DFT results

CoSnAl2 [Cmcm]; AM05; density of states within about 0.2 eV of the Fermi level 0.437 states/eV per atom
Ni2S3 [R-3]; DFT-PBEsol; lowest optical phonon at the zone centre (negative if imaginary) 125.8 cm⁻¹
NiCo6Ge [P-6m2], -1.5% biaxial strain in the (0001) plane; DFT-r2SCAN; volume 10.8 Å³ per atom
AuAgCl6 [P312], at 0.5 GPa; DFT-r2SCAN; volume 23.2 Å³ per atom